Calculated properties

[r2SCAN] La2Rh2Ag (#10), +1.2% biaxial strain in the (001) plane: minimum optical phonon frequency ω_min at the Γ point (imaginary modes negative) = 40.97 cm⁻¹
[PBEsol] NaAsTe2 (R-3m): minimum optical phonon frequency ω_min at the Γ point (imaginary modes negative) = 97.59 cm⁻¹
[HSE03+SOC] MgPtAs (#216): minimum optical phonon frequency ω_min at the Γ point (imaginary modes negative) = 108.5 cm⁻¹
[PET-MAD-S 1.6 (machine-learned potential)] YPd (Cmcm): minimum optical phonon frequency ω_min at the Γ point (imaginary modes negative) = 93.69 cm⁻¹
[r2SCAN] FeRu3 (#12) (remark: not the ground state): minimum optical phonon frequency ω_min at the Γ point (imaginary modes negative) = 105.6 cm⁻¹
[r2SCAN] AgInSe2 (R-3m), +0.75% biaxial strain in the (11-20) plane: minimum optical phonon frequency ω_min at the Γ point (imaginary modes negative) = 26.19 cm⁻¹
[HSE06] Ag3VTe4 (#215): minimum optical phonon frequency ω_min at the Γ point (imaginary modes negative) = 34.03 cm⁻¹
[r2SCAN] KCd2InSe4 (#121), +3% biaxial strain in the (001) plane, other dimensions held: minimum optical phonon frequency ω_min at the Γ point (imaginary modes negative) = 41.92 cm⁻¹
[PBEsol] La8AgAuAl2 (#139), +4.5% shear strain between [100] and [001]: minimum optical phonon frequency ω_min at the Γ point (imaginary modes negative) = 35.88 cm⁻¹
[LDA] MoPt3 (Pm-3m) (remark: doubtful): minimum optical phonon frequency ω_min at the Γ point (imaginary modes negative) = 108.8 cm⁻¹
[PET-MAD-S 1.6 (machine-learned potential)] InAlPAs (Pmm2), -1.5% uniaxial strain along [001]: minimum optical phonon frequency ω_min at the Γ point (imaginary modes negative) = 51.54 cm⁻¹
[PET-OMAD-S (machine-learned potential)] Cd5SnS4Se2 (#164), on the lattice of Pb5SnS4Se2: minimum optical phonon frequency ω_min at the Γ point (imaginary modes negative) = -115.5 cm⁻¹
[LDA] zinc telluride (#181), +1.5% uniaxial strain along [0001]: minimum optical phonon frequency ω_min at the Γ point (imaginary modes negative) = 35.92 cm⁻¹
[PET-MAD-S 1.6+D3(BJ) (machine-learned potential)] NaCaP (#189): minimum optical phonon frequency ω_min at the Γ point (imaginary modes negative) = 139.6 cm⁻¹
[PET-OMat-S+D3(BJ) (machine-learned potential)] hexagonal zinc sulphide, +2.25% shear strain between [1-100] and [0001]: minimum optical phonon frequency ω_min at the Γ point (imaginary modes negative) = 69.43 cm⁻¹
[PET-OMat-S (machine-learned potential)] RbVBr6 (C2/m), on the lattice of CsVBr6: minimum optical phonon frequency ω_min at the Γ point (imaginary modes negative) = 23.62 cm⁻¹
[MACE-MPA-0 (machine-learned potential)] W2Cr3Mo (Amm2): minimum optical phonon frequency ω_min at the Γ point (imaginary modes negative) = 122.9 cm⁻¹
[r2SCAN] Sb2GeO5 (Cmc21): minimum optical phonon frequency ω_min at the Γ point (imaginary modes negative) = 43.81 cm⁻¹, relative permittivity εr (electronic contribution, averaged over directions) = 4.561, directionally averaged long-wavelength refractive index = 2.136
[MACE-MPA-0 (machine-learned potential)] β-molybdenum monoboride, -1.6% biaxial strain in the (001) plane: minimum optical phonon frequency ω_min at the Γ point (imaginary modes negative) = 191.1 cm⁻¹
[r2SCAN] BaLa2SnO6 (R3), on the lattice of SrLa2SnO6: minimum optical phonon frequency ω_min at the Γ point (imaginary modes negative) = 100.7 cm⁻¹
[PBEsol] Sr2MnSnO6 (#87), on the lattice of Sr2TiSnO6: minimum optical phonon frequency ω_min at the Γ point (imaginary modes negative) = -44.02 cm⁻¹
[PBEsol] Ta2CdC (#194): minimum optical phonon frequency ω_min at the Γ point (imaginary modes negative) = 46.73 cm⁻¹, e-ph resistivity at 300 K (I ∥ ab) = 43.54 uOhm cm, phonon-limited electrical resistivity ρc at 300 K = 34.18 uOhm cm, dimensionless electron–phonon coupling λel-ph = 0.247, electronic mean free path ℓ at 300 K = 8.373 nm
[PBEsol] TiAgZnIn (#99): minimum optical phonon frequency ω_min at the Γ point (imaginary modes negative) = 82.47 cm⁻¹, e-ph resistivity at 300 K (I ∥ ab) = 18.91 uOhm cm, phonon-limited electrical resistivity ρc at 300 K = 24.06 uOhm cm, dimensionless electron–phonon coupling λel-ph = 0.263, electronic mean free path ℓ at 300 K = 7.625 nm
[HISS] hafnium trialuminide (#221), at 12 GPa: minimum optical phonon frequency ω_min at the Γ point (imaginary modes negative) = 240.7 cm⁻¹